compound  case  method  remark  result
decomposition of adsorbed Ru(CO)<sub>5</sub> to adsorbed Ru(CO)<sub>4</sub> and CO over the ruthenium (0001) surface with 3.8 preadsorbed CO per square nanometer  lateral cell area: 1.59 nm²  rev-vdW-DF2  this method missed its lab check on clean surfaces' barriers; the saddle is mainly another motion than the bond's breaking  transition-state energy relative to the gas-phase reactant -4.21 eV; difference in gas-referenced transition-state energy between the covered and clean surfaces (covered − clean) 0.30 eV
the reaction MoH2Cp2* → MoH2(Cp)* + (Cp)* on Mo(321) precovered with 1.8 (Cp) per nm²  1.67 nm² cell  optB88-vdW//rev-vdW-DF2  the same calculation in rev-vdW-DF2 missed its lab check on clean surfaces' barriers; the barrier may be far too high, as the path may not begin at the reactant's lowest pose; any barrier to entering the layer is left out  transition-state energy relative to the gas-phase reactant -2.68 eV